First-principles data

ferroelectric orthorhombic hafnia, zirconium replacing hafnium paired with carbon replacing oxygen, charge +1, spin 1/2, on the O site with 4 Hf at a mean 2.18 Å, about C1 symmetry, nucleus: O with 1 C at 1.43 Å, 3 Hf at 2.13 to 2.74 Å and 1 Zr at 2.18 Å, 1.43 Å from the atom with the most spin by PBEsol on HSE06 geometries (remark: the electron may be partly the host's own) => ¹⁷O A_iso -5.00 MHz, A_dip(¹⁷O) (A∥ = A_iso + 2A_dip) -18.2 MHz, ¹⁷O nuclear quadrupole coupling e²Qq/h -7.30 MHz, atomic spin population (Voronoi partitioning) 0.109 electrons